First-principles data

According to DD-PBE0 on HSE06 geometries, a vacancy on the Ga sublattice (V_Ga) in gallium arsenide (charge -1, spin 1, about C3v symmetry, nucleus: As with 3 Ga at 2.44 to 2.46 Å, with the most spin, mean of 3 alike) (remark: probably depends on the cell's size; the isotropic part lacks core polarization) has an isotropic hyperfine coupling to arsenic-75 of 160 MHz and a ⁷⁵As anisotropic HFCC (A∥ − A_iso)/2 of 48.8 MHz.